the first intermediate in the aqueous cleavage of the B-N bond of B(NH2)(OH)-NHB(NH2)2 (a cluster model of boron nitride) by acid hydrolysis with H3O⁺ (3 further explicit waters, etchant at 1 mol/L, associative path; at this point: adduct) was studied in ωB97M-V/SMD//B3LYP-D4, where its B-N Wiberg bond order (bond to the leaving group) equals 0.89, its intrinsic atomic orbital charge on the central B equals 0.84 e and its intrinsic atomic orbital charge on the leaving N equals -0.86 e.
Within PBEsol, interstitial F in Ni (space group Fm-3m) (in the lowest form on its migration path) (remark: the same calculation in RPBE missed its lab check) is found to have a relaxation volume of 14.2 Å³.
Within r2SCAN, ZrO₂ (Pca2₁) ((101) film at +1% biaxial strain, single domain, axis 1 the long one and 3 along the polarization as counted from fluorite) (remark: not checked against measurements) is found to have an elastic constant C11 of 325 GPa, an elastic constant C22 of 388 GPa, an elastic constant C33 of 378 GPa, an elastic constant C23 of 122 GPa, an elastic constant C13 of 92 GPa and an elastic constant C12 of 117 GPa.
Within r2SCAN, polar orthorhombic (Pca21) Hf0.5Zr0.5O2 with Ca on 3.12% of the cation sites and compensating vacancies on 1.56% of the O sites ((001) film at +1% biaxial strain, one quasi-random Zr16Hf15CaO63 cell, single domain, axis 1 the long one and 3 along the polarization as counted from fluorite) (remark: not checked against measurements) is found to have an elastic constant C44 of 83 GPa, an elastic constant C55 of 71 GPa and an elastic constant C66 of 105 GPa.
Within DD-PBE0, hydrogen interstitial defect in a-In-Zn-O, In/Zn = 5/1 (174-atom sample no. 3) (remark: a learned potential made the glass; not checked against measurements) is found to have a transition level below conduction band (+1/-1, between each charge's most stable site, counting only the hydride at -1) of -0.97 eV and a transition level below conduction band (+1/-1, between each charge's most stable site) of -0.20 eV.
Within r²SCAN+rVV10, vacancy-compensated Gd-doped Pca2₁ Hf₀.₅Zr₀.₅O₂, Gd on 12.5% of cation sites and vacancies on 3.12% of O sites ((111) film at 0% biaxial strain, one quasi-random Hf14Zr14Gd4O62 cell, single domain, axis 1 the long one and 3 along the polarization as counted from fluorite) (remark: not checked against measurements) is found to have an elastic constant C11 of 330 GPa, an elastic constant C22 of 375 GPa, an elastic constant C33 of 378 GPa, an elastic constant C23 of 131 GPa, an elastic constant C13 of 115 GPa and an elastic constant C12 of 143 GPa.
Within LAK on r²SCAN+rVV10 geometries, 2H-WSe2 (P63/mmc) with Re on 4.17% of the W sites (6.7×10²⁰ cm⁻³) (bulk layered crystal, periodic array of neutral dopants, at the undoped r2SCAN+rVV10 lattice, site symmetry mm2, no spin-orbit coupling) (remark: not checked against measurements; another form is close in energy, and other methods may prefer it) is found to have a calculated mean energy of the majority-spin impurity band in the gap (above the valence band edge) of 0.75 eV, a calculated bottom of the majority-spin impurity band in the gap (above the valence band edge) of 0.55 eV, a calculated top of the majority-spin impurity band in the gap (above the valence band edge) of 0.84 eV, a filling of the majority-spin impurity band in the gap of 100 %, a share on Re of the majority-spin impurity band in the gap of 31 % and a share on Re's neighbors of the majority-spin impurity band in the gap of 14 %.
The etch step Cl2(g) → Cl (on a further Ge) + Cl (on a further Si), with the surface's Ge-Si parted (the first reaction of Cl2 near the Ge-Si dimer bond of (*Si)2(*SiH)GeH) on Si₀.₅Ge₀.₅(100) 2×1 with a single H bonded to each dimer atom (at a site where one Ge atom starts bonded to H at 1.54, Si at 2.40, Si at 2.41, Si at 2.44 Å, 1.22 nm² cell) was studied in r²SCAN+rVV10 (remark: not checked against measurements; one random arrangement of the alloy), where its adsorption energy before reaction (negative if bound) equals -0.26 eV and its reaction energy (from the separated reactants to the product) equals -3.25 eV.